Relaxed structures from a DFT study of the etch step (*Ge)GeH(OH)2 + H2O(g) → *GeH + GeH(OH)3(g) (H2O breaking the last Ge-Ge back bond) on Ge(111), with one H on each top Ge atom

They can include metastable forms, forms that only their symmetry keeps from distorting, and reference structures, such as a clean host or a free molecule. Many lattices were held, and may come from another functional. Learned potentials proposed many of the starting structures, and made any amorphous part.

A slab (55 Ge, 20 H and 2 O atoms), relaxed in r2SCAN+rVV10 with the first 27 atoms held:
77
Lattice="11.9997 0 0 -5.9999 10.3921 0 0 0 25" pbc="T T F"
H 0 0 6
H 4 0 6
H 8 0 6
H -2 3.464 6
H 2 3.464 6
H 6 3.464 6
H -4 6.928 6
H 0 6.928 6
H 4 6.928 6
Ge 0 0 7.541
Ge 4 0 7.541
Ge 8 0 7.541
Ge -2 3.464 7.541
Ge 2 3.464 7.541
Ge 6 3.464 7.541
Ge -4 6.928 7.541
Ge 0 6.928 7.541
Ge 4 6.928 7.541
Ge 0 2.309 8.358
Ge 4 2.309 8.358
Ge 8 2.309 8.358
Ge -2 5.773 8.358
Ge 2 5.773 8.358
Ge 6 5.773 8.358
Ge -4 9.237 8.358
Ge 0 9.237 8.358
Ge 4 9.237 8.358
Ge -0.006 2.31 10.797
Ge 3.997 2.309 10.795
Ge 7.994 2.312 10.797
Ge -2.007 5.773 10.797
Ge 1.997 5.772 10.797
Ge 5.998 5.772 10.798
Ge -4.003 9.239 10.795
Ge -0.005 9.239 10.793
Ge 3.996 9.236 10.797
Ge 1.996 1.156 11.613
Ge 5.996 1.154 11.613
Ge 9.995 1.153 11.614
Ge -0.005 4.619 11.615
Ge 4 4.617 11.617
Ge 7.996 4.618 11.627
Ge -2.003 8.083 11.611
Ge 1.994 8.082 11.609
Ge 5.999 8.081 11.616
Ge 1.997 1.156 14.057
Ge 5.991 1.159 14.053
Ge 9.983 1.153 14.06
Ge -0.01 4.618 14.059
Ge 4.002 4.609 14.063
Ge 7.991 4.618 14.075
Ge -2.014 8.082 14.052
Ge 1.983 8.088 14.051
Ge 5.999 8.071 14.063
Ge 7.985 -0.001 14.848
Ge 1.992 3.466 14.843
Ge 9.994 3.46 14.848
Ge -0.012 6.928 14.838
Ge 3.981 6.926 14.835
Ge -2.004 10.39 14.839
Ge 5.992 10.39 14.825
Ge 5.999 3.457 14.867
Ge 8 6.925 14.865
H 0.016 0.01 16.384
H 5.998 3.426 16.411
H -1.993 3.455 16.399
H 1.997 3.462 16.394
H -3.968 6.949 16.409
H -0.003 6.93 16.389
H -1.999 10.389 16.389
H 1.99 10.386 16.396
Ge 4.072 6.955 17.258
H 4.875 9.127 17.47
O 5.594 6.056 17.566
O 4.216 8.599 17.939
H 2.926 6.36 18.086
H 5.796 5.998 18.507

A slab (55 Ge, 20 H and 2 O atoms), relaxed in r2SCAN+rVV10 with the first 27 atoms held:
77
Lattice="11.9997 0 0 -5.9999 10.3921 0 0 0 25" pbc="T T F"
H 0 0 6
H 4 0 6
H 8 0 6
H -2 3.464 6
H 2 3.464 6
H 6 3.464 6
H -4 6.928 6
H 0 6.928 6
H 4 6.928 6
Ge 0 0 7.541
Ge 4 0 7.541
Ge 8 0 7.541
Ge -2 3.464 7.541
Ge 2 3.464 7.541
Ge 6 3.464 7.541
Ge -4 6.928 7.541
Ge 0 6.928 7.541
Ge 4 6.928 7.541
Ge 0 2.309 8.358
Ge 4 2.309 8.358
Ge 8 2.309 8.358
Ge -2 5.773 8.358
Ge 2 5.773 8.358
Ge 6 5.773 8.358
Ge -4 9.237 8.358
Ge 0 9.237 8.358
Ge 4 9.237 8.358
Ge 0.008 2.318 10.798
Ge 4.011 2.314 10.792
Ge 8.016 2.316 10.797
Ge -1.986 5.784 10.796
Ge 2.012 5.782 10.797
Ge 6.014 5.781 10.797
Ge 0.014 9.247 10.795
Ge 4.015 9.249 10.798
Ge -3.987 9.25 10.795
Ge 2.012 1.166 11.615
Ge 6.015 1.164 11.612
Ge 10.014 1.162 11.63
Ge 0.014 4.628 11.618
Ge 4.015 4.622 11.606
Ge 8.017 4.626 11.612
Ge -1.985 8.094 11.612
Ge 2.017 8.093 11.614
Ge 6.017 8.092 11.614
Ge 4.011 4.611 14.047
Ge 2.006 1.159 14.057
Ge 6.016 1.157 14.054
Ge 10.013 1.156 14.079
Ge 0.016 4.619 14.063
Ge 8.017 4.623 14.055
Ge -1.993 8.098 14.055
Ge 2.016 8.098 14.061
Ge 6.015 8.095 14.059
Ge 4.011 0.013 14.841
Ge 6.017 3.467 14.836
Ge -3.986 6.931 14.84
Ge 0.01 6.935 14.826
Ge 4.018 6.919 14.828
Ge 0.015 0.005 14.866
Ge 8.01 0.01 14.865
Ge -1.985 3.47 14.851
Ge 2.016 3.464 14.852
H 0.04 0.004 16.411
H 4.015 0.005 16.392
H 7.981 0.011 16.41
H -1.982 3.484 16.401
H 2.023 3.462 16.399
H 6.013 3.468 16.387
H -3.984 6.93 16.391
H -0.008 6.944 16.384
Ge 3.954 6.91 17.249
H 1.675 6.502 17.461
O 3.948 8.665 17.619
O 2.466 6.171 17.904
H 5.051 6.199 18.053
H 3.922 8.836 18.567

A slab (55 Ge, 20 H and 2 O atoms), relaxed in r2SCAN+rVV10 with the first 27 atoms held:
77
Lattice="11.9997 0 0 -5.9999 10.3921 0 0 0 25" pbc="T T F"
H 0 0 6
H 4 0 6
H 8 0 6
H -2 3.464 6
H 2 3.464 6
H 6 3.464 6
H -4 6.928 6
H 0 6.928 6
H 4 6.928 6
Ge 0 0 7.541
Ge 4 0 7.541
Ge 8 0 7.541
Ge -2 3.464 7.541
Ge 2 3.464 7.541
Ge 6 3.464 7.541
Ge -4 6.928 7.541
Ge 0 6.928 7.541
Ge 4 6.928 7.541
Ge 0 2.309 8.358
Ge 4 2.309 8.358
Ge 8 2.309 8.358
Ge -2 5.773 8.358
Ge 2 5.773 8.358
Ge 6 5.773 8.358
Ge -4 9.237 8.358
Ge 0 9.237 8.358
Ge 4 9.237 8.358
Ge -0.002 2.301 10.795
Ge 3.997 2.302 10.796
Ge 7.998 2.301 10.796
Ge -2.004 5.763 10.796
Ge 2 5.762 10.799
Ge 5.994 5.76 10.799
Ge -4 9.23 10.794
Ge -0.003 9.231 10.795
Ge 3.999 9.231 10.796
Ge 1.999 1.145 11.613
Ge 5.998 1.147 11.613
Ge 9.999 1.146 11.616
Ge -0.002 4.609 11.614
Ge 3.997 4.606 11.63
Ge 7.998 4.608 11.618
Ge -2.001 8.072 11.613
Ge 1.998 8.074 11.609
Ge 6.001 8.072 11.609
Ge 1.997 1.145 14.056
Ge 5.999 1.147 14.055
Ge 9.995 1.143 14.06
Ge 0.001 4.597 14.057
Ge 3.999 4.598 14.08
Ge 7.995 4.602 14.062
Ge -2.005 8.075 14.057
Ge 2.002 8.082 14.053
Ge 6.006 8.075 14.052
Ge 9.999 3.451 14.846
Ge 0.002 6.912 14.824
Ge 4.004 6.92 14.835
Ge 8.001 6.912 14.846
Ge -2 10.383 14.84
Ge 5.998 10.381 14.843
Ge 1.996 3.447 14.86
Ge 6.003 3.448 14.864
Ge 1.997 10.385 14.85
H 1.978 3.437 16.406
H 6.025 3.436 16.409
H -1.993 3.453 16.397
H -0.002 6.909 16.382
H 8 6.917 16.397
H -1.996 10.379 16.39
H 2.002 10.38 16.398
H 6.001 10.376 16.394
Ge 3.96 6.929 17.264
H 1.684 7.354 17.486
O 3.976 5.179 17.651
O 2.478 7.661 17.941
H 5.063 7.653 18.047
H 3.953 5.019 18.601

A slab (55 Ge, 20 H and 2 O atoms), relaxed in r2SCAN+rVV10 with the first 27 atoms held:
77
Lattice="11.9997 0 0 -5.9999 10.3921 0 0 0 25" pbc="T T F"
H 0 0 6
H 4 0 6
H 8 0 6
H -2 3.464 6
H 2 3.464 6
H 6 3.464 6
H -4 6.928 6
H 0 6.928 6
H 4 6.928 6
Ge 0 0 7.541
Ge 4 0 7.541
Ge 8 0 7.541
Ge -2 3.464 7.541
Ge 2 3.464 7.541
Ge 6 3.464 7.541
Ge -4 6.928 7.541
Ge 0 6.928 7.541
Ge 4 6.928 7.541
Ge 0 2.309 8.358
Ge 4 2.309 8.358
Ge 8 2.309 8.358
Ge -2 5.773 8.358
Ge 2 5.773 8.358
Ge 6 5.773 8.358
Ge -4 9.237 8.358
Ge 0 9.237 8.358
Ge 4 9.237 8.358
Ge 0 2.31 10.797
Ge 4 2.308 10.796
Ge 8 2.308 10.796
Ge -1.998 5.774 10.796
Ge 2 5.775 10.799
Ge 6.001 5.773 10.796
Ge -3.997 9.238 10.794
Ge 0.001 9.237 10.798
Ge 3.998 9.237 10.798
Ge 2.001 1.154 11.617
Ge 6.001 1.154 11.617
Ge 10.001 1.153 11.616
Ge 0.002 4.618 11.618
Ge 4.002 4.615 11.613
Ge 8.003 4.617 11.611
Ge -1.998 8.082 11.617
Ge 2 8.082 11.628
Ge 6.004 8.084 11.607
Ge 6.009 8.085 14.047
Ge 6.004 1.147 14.061
Ge 2.003 1.158 14.06
Ge 9.999 1.151 14.059
Ge 0.005 4.62 14.061
Ge 3.995 4.611 14.058
Ge 8.008 4.617 14.055
Ge -1.991 8.081 14.06
Ge 1.993 8.085 14.078
Ge 0.004 -0.001 14.843
Ge -1.992 3.46 14.843
Ge 6.006 3.462 14.831
Ge -3.993 6.926 14.838
Ge 4.011 6.928 14.827
Ge -1.999 10.39 14.846
Ge 8.004 0.001 14.862
Ge 1.999 3.462 14.859
Ge 0 6.922 14.865
H 8.008 0.011 16.409
H -1.995 3.461 16.393
H 2.002 3.457 16.404
H 6.024 3.461 16.388
H -0.017 6.916 16.41
H 7.999 6.919 16.391
H -1.995 10.389 16.396
H 6.003 10.38 16.394
Ge 4.041 6.843 17.253
H 4.698 4.663 17.788
O 2.502 7.581 17.761
O 3.884 5.172 17.879
H 5.225 7.518 17.981
H 2.291 7.351 18.672

A slab (55 Ge, 20 H and 2 O atoms), relaxed in r2SCAN+rVV10 with the first 27 atoms held:
77
Lattice="11.9997 0 0 -5.9999 10.3921 0 0 0 27.5" pbc="T T F"
H 0 0 6
H 4 0 6
H 8 0 6
H -2 3.464 6
H 2 3.464 6
H 6 3.464 6
H -4 6.928 6
H 0 6.928 6
H 4 6.928 6
Ge 0 0 7.541
Ge 4 0 7.541
Ge 8 0 7.541
Ge -2 3.464 7.541
Ge 2 3.464 7.541
Ge 6 3.464 7.541
Ge -4 6.928 7.541
Ge 0 6.928 7.541
Ge 4 6.928 7.541
Ge 0 2.309 8.358
Ge 4 2.309 8.358
Ge 8 2.309 8.358
Ge -2 5.773 8.358
Ge 2 5.773 8.358
Ge 6 5.773 8.358
Ge -4 9.237 8.358
Ge 0 9.237 8.358
Ge 4 9.237 8.358
Ge 0.003 2.31 10.795
Ge 4.004 2.31 10.793
Ge 8.004 2.31 10.796
Ge -1.999 5.769 10.796
Ge 2.004 5.775 10.796
Ge 6.006 5.769 10.797
Ge -3.994 9.237 10.794
Ge 0.003 9.238 10.79
Ge 4.006 9.237 10.796
Ge 2.006 1.156 11.609
Ge 6.006 1.153 11.608
Ge 10.005 1.153 11.616
Ge 0.005 4.618 11.613
Ge 4.003 4.617 11.613
Ge 8.005 4.617 11.63
Ge -1.993 8.08 11.608
Ge 2.003 8.086 11.604
Ge 6.008 8.078 11.612
Ge 6.007 1.161 14.047
Ge -2.001 8.081 14.049
Ge 1.992 8.092 14.044
Ge 2.014 1.155 14.051
Ge 9.996 1.155 14.061
Ge 0.001 4.615 14.056
Ge 4.006 4.609 14.056
Ge 8 4.62 14.078
Ge 6.008 8.071 14.058
Ge 2.002 3.462 14.844
Ge 0 6.926 14.836
Ge 3.987 6.926 14.817
Ge -5.992 10.391 14.821
Ge -1.985 10.39 14.834
Ge 7.999 0.001 14.852
Ge -1.995 3.462 14.854
Ge 6.003 3.459 14.863
Ge -3.99 6.928 14.863
H 0.032 0.01 16.38
H 5.996 3.423 16.407
H -1.979 3.456 16.403
H 2.007 3.456 16.395
H 0.011 6.931 16.386
H -3.963 6.953 16.408
H -1.988 10.389 16.384
H 1.995 10.385 16.399
Ge 4.058 6.962 17.234
H 4.87 9.131 17.446
O 5.578 6.065 17.56
O 4.199 8.61 17.905
H 2.905 6.37 18.055
H 5.766 6.005 18.503

A slab (55 Ge, 22 H and 3 O atoms), relaxed in r2SCAN+rVV10 with the first 27 atoms held:
80
Lattice="11.9997 0 0 -5.9999 10.3921 0 0 0 27.5" pbc="T T F"
H 0 0 6
H 4 0 6
H 8 0 6
H -2 3.464 6
H 2 3.464 6
H 6 3.464 6
H -4 6.928 6
H 0 6.928 6
H 4 6.928 6
Ge 0 0 7.541
Ge 4 0 7.541
Ge 8 0 7.541
Ge -2 3.464 7.541
Ge 2 3.464 7.541
Ge 6 3.464 7.541
Ge -4 6.928 7.541
Ge 0 6.928 7.541
Ge 4 6.928 7.541
Ge 0 2.309 8.358
Ge 4 2.309 8.358
Ge 8 2.309 8.358
Ge -2 5.773 8.358
Ge 2 5.773 8.358
Ge 6 5.773 8.358
Ge -4 9.237 8.358
Ge 0 9.237 8.358
Ge 4 9.237 8.358
Ge 0.001 2.309 10.794
Ge 4 2.311 10.796
Ge 7.999 2.31 10.794
Ge -1.999 5.774 10.791
Ge 2.008 5.767 10.799
Ge 5.996 5.768 10.799
Ge -4 9.237 10.794
Ge -0.001 9.236 10.792
Ge 4.001 9.238 10.795
Ge 2.002 1.153 11.611
Ge 6.001 1.152 11.609
Ge 10.001 1.155 11.613
Ge 0.001 4.619 11.605
Ge 4.004 4.613 11.643
Ge 8.003 4.62 11.608
Ge -1.999 8.081 11.609
Ge 2.001 8.081 11.604
Ge 6.002 8.079 11.612
Ge 6.005 1.151 14.049
Ge 0.006 4.615 14.044
Ge 8.005 4.619 14.049
Ge 1.996 8.084 14.046
Ge 2.013 1.163 14.054
Ge 9.997 1.159 14.059
Ge 4.005 4.595 14.098
Ge -2.002 8.082 14.052
Ge 6.006 8.075 14.059
Ge 0.008 0.003 14.819
Ge -1.994 3.471 14.841
Ge -0.001 6.922 14.832
Ge 3.995 6.921 14.833
Ge -1.993 10.39 14.841
Ge 2.003 10.388 14.849
Ge 1.989 3.461 14.868
Ge 6.027 3.453 14.854
Ge -3.994 6.922 14.854
H 0.031 0.014 16.379
H 6.1 3.423 16.397
H -1.989 3.478 16.391
H 1.958 3.45 16.41
H -3.982 6.926 16.402
H 0.005 6.921 16.382
H -1.99 10.39 16.392
H 2.002 10.384 16.398
Ge 3.971 7.035 17.255
H 4.871 9.184 17.344
O 5.386 6.043 17.805
O 4.253 8.678 17.886
H 2.729 6.565 18.015
O 3.989 3.633 18.121
H 4.645 4.353 18.096
H 4.507 2.825 18.183
H 5.763 6.435 18.602

A slab (55 Ge, 22 H and 3 O atoms), relaxed in r2SCAN+rVV10 with the first 27 atoms held:
80
Lattice="11.9997 0 0 -5.9999 10.3921 0 0 0 27.5" pbc="T T F"
H 0 0 6
H 4 0 6
H 8 0 6
H -2 3.464 6
H 2 3.464 6
H 6 3.464 6
H -4 6.928 6
H 0 6.928 6
H 4 6.928 6
Ge 0 0 7.541
Ge 4 0 7.541
Ge 8 0 7.541
Ge -2 3.464 7.541
Ge 2 3.464 7.541
Ge 6 3.464 7.541
Ge -4 6.928 7.541
Ge 0 6.928 7.541
Ge 4 6.928 7.541
Ge 0 2.309 8.358
Ge 4 2.309 8.358
Ge 8 2.309 8.358
Ge -2 5.773 8.358
Ge 2 5.773 8.358
Ge 6 5.773 8.358
Ge -4 9.237 8.358
Ge 0 9.237 8.358
Ge 4 9.237 8.358
Ge -0.001 2.309 10.794
Ge 4.001 2.308 10.79
Ge 8.001 2.309 10.795
Ge -2 5.773 10.794
Ge 1.999 5.776 10.796
Ge 6 5.773 10.794
Ge -4.001 9.236 10.793
Ge 0.003 9.235 10.796
Ge 3.998 9.237 10.797
Ge 2.003 1.154 11.605
Ge 6.001 1.153 11.609
Ge 10.001 1.153 11.616
Ge 0 4.617 11.611
Ge 4 4.616 11.603
Ge 8.001 4.617 11.613
Ge -1.999 8.082 11.61
Ge 2.002 8.082 11.631
Ge 6 8.082 11.612
Ge 2.004 1.155 14.045
Ge 4.001 4.605 14.043
Ge 6.001 1.154 14.05
Ge 10.002 1.153 14.062
Ge 0.001 4.615 14.053
Ge 8.002 4.615 14.058
Ge -1.999 8.083 14.054
Ge 1.998 8.084 14.082
Ge 6.004 8.084 14.056
Ge 0.01 0.004 14.84
Ge 4.003 0 14.84
Ge -1.996 3.462 14.849
Ge 2.001 3.46 14.843
Ge 6.002 3.46 14.843
Ge -3.996 6.924 14.843
Ge -0.005 6.92 14.848
Ge 4.007 6.911 14.82
Ge 8 0.007 14.853
H 0.038 0.018 16.388
H 4.004 -0.001 16.391
H 7.993 0.036 16.401
H -1.991 3.461 16.399
H 2.01 3.458 16.391
H 5.998 3.46 16.392
H -3.997 6.926 16.395
H -0.025 6.903 16.398
H 4.039 6.855 16.365
H 4.827 8.642 17.446
H 1.719 8.082 17.904
O 4.271 9.152 18.046
Ge 2.976 8.161 18.749
O 3.528 6.501 19.018
H 3.98 6.417 19.864
O 2.674 8.956 20.294
H 3.355 9.621 20.453

A slab (55 Ge, 22 H and 3 O atoms), relaxed in r2SCAN+rVV10 with the first 27 atoms held:
80
Lattice="11.9997 0 0 -5.9999 10.3921 0 0 0 27.5" pbc="T T F"
H 0 0 6
H 4 0 6
H 8 0 6
H -2 3.464 6
H 2 3.464 6
H 6 3.464 6
H -4 6.928 6
H 0 6.928 6
H 4 6.928 6
Ge 0 0 7.541
Ge 4 0 7.541
Ge 8 0 7.541
Ge -2 3.464 7.541
Ge 2 3.464 7.541
Ge 6 3.464 7.541
Ge -4 6.928 7.541
Ge 0 6.928 7.541
Ge 4 6.928 7.541
Ge 0 2.309 8.358
Ge 4 2.309 8.358
Ge 8 2.309 8.358
Ge -2 5.773 8.358
Ge 2 5.773 8.358
Ge 6 5.773 8.358
Ge -4 9.237 8.358
Ge 0 9.237 8.358
Ge 4 9.237 8.358
Ge 0.002 2.309 10.795
Ge 4 2.311 10.796
Ge 8 2.313 10.797
Ge -2.002 5.77 10.796
Ge 2.002 5.77 10.795
Ge 6.003 5.767 10.798
Ge -3.998 9.239 10.793
Ge 0 9.239 10.789
Ge 4 9.239 10.793
Ge 2.002 1.155 11.617
Ge 6.002 1.153 11.609
Ge 10.002 1.155 11.612
Ge 0.002 4.617 11.613
Ge 4.002 4.617 11.624
Ge 8.002 4.618 11.634
Ge -1.997 8.082 11.603
Ge 2 8.082 11.6
Ge 6.002 8.08 11.601
Ge 6.001 1.158 14.05
Ge -1.994 8.082 14.041
Ge 2.001 8.081 14.039
Ge 6.009 8.073 14.043
Ge 2.011 1.157 14.063
Ge 9.999 1.158 14.056
Ge 0.003 4.612 14.056
Ge 4.002 4.61 14.072
Ge 8 4.616 14.083
Ge -3.985 6.932 14.845
Ge 0.005 6.924 14.831
Ge 4.002 6.931 14.834
Ge -5.995 10.386 14.821
Ge -1.989 10.385 14.84
Ge 2.001 10.388 14.833
Ge -1.994 3.462 14.858
Ge 2 3.463 14.861
Ge 6.002 3.456 14.864
H 6.006 3.418 16.408
H -1.979 3.451 16.407
H 1.995 3.46 16.408
H 0.009 6.929 16.382
H -3.964 6.97 16.39
H -1.984 10.375 16.39
H 2.009 10.379 16.385
H 6.001 10.368 16.382
Ge 3.965 6.917 17.275
H 5.722 8.494 17.423
O 4.08 5.284 17.938
H 2.735 7.563 17.93
O 5.463 7.709 17.923
H 5.023 5.039 18.027
O 6.876 5.358 18.275
H 6.639 6.306 18.262
H 7.175 5.181 19.172

A slab (55 Ge, 22 H and 3 O atoms), relaxed in r2SCAN+rVV10 with the first 27 atoms held:
80
Lattice="11.9997 0 0 -5.9999 10.3921 0 0 0 27.5" pbc="T T F"
H 0 0 6
H 4 0 6
H 8 0 6
H -2 3.464 6
H 2 3.464 6
H 6 3.464 6
H -4 6.928 6
H 0 6.928 6
H 4 6.928 6
Ge 0 0 7.541
Ge 4 0 7.541
Ge 8 0 7.541
Ge -2 3.464 7.541
Ge 2 3.464 7.541
Ge 6 3.464 7.541
Ge -4 6.928 7.541
Ge 0 6.928 7.541
Ge 4 6.928 7.541
Ge 0 2.309 8.358
Ge 4 2.309 8.358
Ge 8 2.309 8.358
Ge -2 5.773 8.358
Ge 2 5.773 8.358
Ge 6 5.773 8.358
Ge -4 9.237 8.358
Ge 0 9.237 8.358
Ge 4 9.237 8.358
Ge 0.001 2.31 10.794
Ge 4 2.301 10.792
Ge 8.001 2.316 10.8
Ge -2.01 5.766 10.799
Ge 1.999 5.77 10.792
Ge 6.007 5.765 10.799
Ge -4 9.237 10.793
Ge 0.001 9.234 10.79
Ge 4.001 9.238 10.793
Ge 6.005 1.149 11.606
Ge 2 1.152 11.612
Ge 10.001 1.154 11.609
Ge -0.002 4.619 11.611
Ge 4.001 4.611 11.6
Ge -1.997 8.079 11.6
Ge 2.003 8.079 11.604
Ge 5.999 8.077 11.605
Ge 7.999 4.615 11.661
Ge 5.996 1.155 14.048
Ge 4 4.596 14.038
Ge -1.997 8.082 14.037
Ge 1.997 8.072 14.049
Ge 6.01 8.076 14.048
Ge 2.003 1.148 14.055
Ge 10.007 1.159 14.051
Ge -0.005 4.611 14.052
Ge 8.003 4.618 14.127
Ge 1.996 3.459 14.837
Ge -0.003 6.92 14.836
Ge 4.005 6.91 14.82
Ge -1.993 10.384 14.836
Ge 2.004 10.389 14.821
Ge 6.001 10.384 14.837
Ge -1.989 3.455 14.873
Ge 5.992 3.454 14.865
Ge -3.984 6.945 14.857
H -1.926 3.417 16.415
H 5.907 3.407 16.407
H 2.006 3.459 16.388
H 0.007 6.929 16.387
H -3.934 7.049 16.396
H -1.989 10.376 16.386
H 2.003 10.391 16.38
H 6.001 10.375 16.388
Ge 4.042 6.87 17.255
H 3.314 9.088 17.323
O 7.925 4.776 17.644
H 7.093 5.269 17.764
O 5.703 6.518 17.857
H 6.195 7.345 17.926
H 3.183 5.822 17.972
O 3.728 8.483 17.95
H 7.915 4.105 18.333

A slab (55 Ge, 22 H and 3 O atoms), relaxed in r2SCAN+rVV10 with the first 27 atoms held:
80
Lattice="11.9997 0 0 -5.9999 10.3921 0 0 0 27.5" pbc="T T F"
H 0 0 6
H 4 0 6
H 8 0 6
H -2 3.464 6
H 2 3.464 6
H 6 3.464 6
H -4 6.928 6
H 0 6.928 6
H 4 6.928 6
Ge 0 0 7.541
Ge 4 0 7.541
Ge 8 0 7.541
Ge -2 3.464 7.541
Ge 2 3.464 7.541
Ge 6 3.464 7.541
Ge -4 6.928 7.541
Ge 0 6.928 7.541
Ge 4 6.928 7.541
Ge 0 2.309 8.358
Ge 4 2.309 8.358
Ge 8 2.309 8.358
Ge -2 5.773 8.358
Ge 2 5.773 8.358
Ge 6 5.773 8.358
Ge -4 9.237 8.358
Ge 0 9.237 8.358
Ge 4 9.237 8.358
Ge 0.002 2.309 10.791
Ge 4.001 2.304 10.791
Ge 8.001 2.308 10.793
Ge -2 5.772 10.793
Ge 2 5.777 10.798
Ge 6 5.771 10.794
Ge -3.998 9.237 10.795
Ge 0.003 9.234 10.796
Ge 3.996 9.235 10.798
Ge 2.002 1.153 11.613
Ge 6.002 1.151 11.609
Ge 10.005 1.154 11.607
Ge 0.001 4.616 11.606
Ge 4.002 4.613 11.605
Ge 8.001 4.616 11.611
Ge -1.997 8.081 11.61
Ge 2 8.083 11.636
Ge 6.001 8.081 11.61
Ge 6.004 1.155 14.049
Ge 10.004 1.155 14.046
Ge 0.001 4.62 14.045
Ge 4.001 4.608 14.046
Ge 2.005 1.149 14.055
Ge 8.001 4.609 14.056
Ge -1.984 8.081 14.052
Ge 1.985 8.09 14.088
Ge 6 8.089 14.057
Ge 0.002 0.005 14.849
Ge 8.009 0.017 14.849
Ge -1.991 3.46 14.837
Ge 1.997 3.46 14.834
Ge -3.99 6.926 14.818
Ge 3.996 6.92 14.826
Ge -1.99 10.389 14.84
Ge 6.001 3.46 14.851
Ge -0.003 6.912 14.868
H 0.011 0.005 16.396
H 8.026 0.086 16.391
H -1.986 3.457 16.387
H 2.002 3.461 16.385
H 5.999 3.457 16.4
H -3.965 6.937 16.377
H -0.022 6.885 16.409
H -1.986 10.386 16.391
Ge 4.049 6.839 17.248
H 6.365 6.625 17.403
O 3.823 8.552 17.795
O 5.612 6.298 17.912
H 3.034 5.961 17.987
H 1.974 8.748 18.047
O 1.012 8.598 18.101
H 0.63 9.476 18.184
H 4.277 8.685 18.637

A slab (55 Ge, 22 H and 3 O atoms), relaxed in r2SCAN+rVV10 with the first 27 atoms held:
80
Lattice="11.9997 0 0 -5.9999 10.3921 0 0 0 27.5" pbc="T T F"
H 0 0 6
H 4 0 6
H 8 0 6
H -2 3.464 6
H 2 3.464 6
H 6 3.464 6
H -4 6.928 6
H 0 6.928 6
H 4 6.928 6
Ge 0 0 7.541
Ge 4 0 7.541
Ge 8 0 7.541
Ge -2 3.464 7.541
Ge 2 3.464 7.541
Ge 6 3.464 7.541
Ge -4 6.928 7.541
Ge 0 6.928 7.541
Ge 4 6.928 7.541
Ge 0 2.309 8.358
Ge 4 2.309 8.358
Ge 8 2.309 8.358
Ge -2 5.773 8.358
Ge 2 5.773 8.358
Ge 6 5.773 8.358
Ge -4 9.237 8.358
Ge 0 9.237 8.358
Ge 4 9.237 8.358
Ge 0.001 2.31 10.794
Ge 4.004 2.311 10.796
Ge 8 2.31 10.795
Ge -2 5.775 10.792
Ge 2.005 5.768 10.797
Ge 5.999 5.769 10.797
Ge -3.998 9.24 10.794
Ge -0.001 9.238 10.792
Ge 4.001 9.237 10.794
Ge 2.005 1.156 11.612
Ge 6.003 1.152 11.615
Ge 10.001 1.154 11.613
Ge -0.001 4.62 11.608
Ge 4.004 4.615 11.633
Ge 8.005 4.62 11.613
Ge -1.999 8.083 11.612
Ge 2 8.08 11.602
Ge 6.003 8.08 11.608
Ge 0.001 4.614 14.046
Ge 1.994 8.083 14.042
Ge 2.015 1.163 14.054
Ge 6.006 1.156 14.058
Ge 9.997 1.158 14.057
Ge 4.003 4.595 14.086
Ge 8 4.617 14.054
Ge -2 8.088 14.055
Ge 6.008 8.075 14.054
Ge 0.01 0.004 14.815
Ge -1.997 3.467 14.844
Ge -3.992 6.923 14.85
Ge -0.001 6.922 14.832
Ge 3.995 6.923 14.823
Ge 2.005 10.386 14.848
Ge 4.009 0.002 14.851
Ge 1.986 3.463 14.863
Ge 6.02 3.457 14.864
H 0.035 0.016 16.374
H 4.01 0.001 16.4
H 6.074 3.43 16.404
H -1.993 3.466 16.394
H 1.956 3.458 16.404
H -3.986 6.934 16.399
H 0.01 6.924 16.382
H 2.02 10.366 16.397
Ge 4.001 7.008 17.248
H 4.987 9.119 17.342
O 5.353 5.917 17.774
O 4.393 8.615 17.912
H 2.748 6.587 18.021
O 3.943 3.511 18.1
H 4.569 4.259 18.109
H 5.829 6.326 18.507
H 4.251 2.915 18.788

A free molecule (1 Ge, 4 H and 3 O atoms), relaxed in r2SCAN+rVV10:
8
pbc="F F F"
Ge -0.48 -0.037 0.186
H -1.916 -0.112 0.663
O 0.648 -0.287 1.523
H 1.307 0.415 1.535
O -0.084 1.544 -0.506
H 0.094 1.467 -1.449
O -0.21 -1.281 -1.042
H 0.642 -1.71 -0.911
